Wulff shape of tetragonal (P42/nmc) Hf0.5Zr0.5O2, indexed on the primitive cell, with water at a chemical potential of -1.0 eV from a free molecule's energy at 0 K, built from the faces (001), (100), (101), (110), (112)
functional: r2SCAN+rVV10
remark: not checked against measurements
area share of the (001) faces: 4 %
area share of the (100) faces: 7 %